Computed values

Calculations on Sc7AlN8 (space group P4/mmm) with GGA-PBEsol yield a modulus of rigidity (Hill average) of 166.3 GPa, a VRH Young's modulus of 396.3 GPa, a C11 of 437.7 GPa, a C12 of 86.62 GPa, a C13 of 114.1 GPa and a C33 of 423.5 GPa.
With PET-MAD-S 1.6 (machine-learned potential), we obtain for Pt4SnSi3S4 (space group P1) a modulus of rigidity (Hill average) of 80.91 GPa, a VRH Young's modulus of 203.7 GPa, a largest normal-mode wavenumber at the simulation cell's Brillouin-zone center of 407.9 1/cm, a ΔH_mix relative to PtSiS (Pca21) and PtSnS (Pca21) of 36.59 meV per atom, an isotropic Poisson ratio (VRH) of 0.259 and a longitudinal sound velocity vl (polycrystalline) of 5.277 km/s.
Calculations on Mg4SSe2Te (space group P-4m2) with GGA-PBEsol yield a modulus of rigidity (Hill average) of 14.14 GPa, a VRH Young's modulus of 38.54 GPa, a C11 of 72.40 GPa, a C12 of 29.79 GPa and a C13 of 41.70 GPa.
With PET-OMAD-S (machine-learned potential), we obtain for ZrPbTe (space group P4/nmm) a modulus of rigidity (Hill average) of 42.66 GPa, a VRH Young's modulus of 109.5 GPa, a C11 of 126.4 GPa, a C12 of 84.76 GPa, a C13 of 43.40 GPa and a C33 of 160.3 GPa.
Calculations on Cd3HgS2Se2 (space group R3m) with GGA-PBEsol yield a modulus of rigidity (Hill average) of 16.04 GPa, a VRH Young's modulus of 43.93 GPa, a C11 of 83.01 GPa, a C12 of 44.92 GPa and a C13 of 39.87 GPa.
Calculations on AlScIn2N4 (space group R-3m) with PET-OMat-S+D3(BJ) (machine-learned potential) yield a modulus of rigidity (Hill average) of 112.3 GPa, a VRH Young's modulus of 282.0 GPa, a C11 of 352.8 GPa, a C12 of 128.7 GPa, a C13 of 93.76 GPa and a C33 of 396.2 GPa.
Calculations on Ta3VPt4 (space group I4/mmm) with PET-OMAD-S (machine-learned potential) yield a modulus of rigidity (Hill average) of 139.2 GPa, a VRH Young's modulus of 355.2 GPa, a largest normal-mode wavenumber at the simulation cell's Brillouin-zone center of 239.5 1/cm, a ΔH_mix relative to VPt (P4/mmm) and TaPt (P4/mmm) of 5.875 meV per atom, an isotropic Poisson ratio (VRH) of 0.276 and a longitudinal sound velocity vl (polycrystalline) of 4.915 km/s.
Calculations on aluminum diboride (space group P6/mmm) with PET-OMAD-S (machine-learned potential) yield a modulus of rigidity (Hill average) of 104.8 GPa, a VRH Young's modulus of 264.6 GPa, a C11 of 564.4 GPa, a C12 of 97.28 GPa, a C13 of -0.44 GPa and a C33 of 394.1 GPa. Experimentally, AlB2 (P6/mmm) has a Young's modulus of 412 GPa.
Calculations on D019 YMg3 with PET-OMAD-S (machine-learned potential) yield a modulus of rigidity (Hill average) of 24.34 GPa, a VRH Young's modulus of 60.59 GPa, a C11 of 73.79 GPa, a C12 of 30.70 GPa, a C13 of 15.17 GPa and a C33 of 86.17 GPa.
With GGA-PBEsol, we obtain for Rb2NaLiTe2 (space group P-4m2) a modulus of rigidity (Hill average) of 9.48 GPa, a VRH Young's modulus of 24.30 GPa, a C11 of 33.47 GPa, a C12 of 9.00 GPa and a C13 of 13.74 GPa.
Calculations on CsRbK2Au2P2 (space group Pm) with PET-OMat-S (machine-learned potential) yield a modulus of rigidity (Hill average) of 5.77 GPa, a VRH Young's modulus of 15.46 GPa, a largest normal-mode wavenumber at the simulation cell's Brillouin-zone center of 287.8 1/cm, a ΔH_mix relative to RbKAuP (P21/m) and CsKAuP (P21/m) of 2.628 meV per atom, an isotropic Poisson ratio (VRH) of 0.339 and a longitudinal sound velocity vl (polycrystalline) of 2.215 km/s.
Calculations on Cu2InGaO4 (space group P-6m2) with GGA-PBEsol yield a modulus of rigidity (Hill average) of 44.02 GPa, a VRH Young's modulus of 120.0 GPa, a C11 of 188.1 GPa, a C12 of 86.78 GPa and a C13 of 111.9 GPa.